Computed values

Within HSEsol, the TaNiGe (001) surface (Pnma) (3.6 Å film) is found to have an E_vac − EF of 4.21 eV. Within HSE, a neutral vacancy on the oxygen sublattice (site 3 of 4) in Sn6GeO8 (P63mc) (30-atom cell) is found to have an average outward displacement of the defect's nearest neighbors of -0.177 Å and a largest displacement magnitude among host-lattice atoms of 0.181 Å.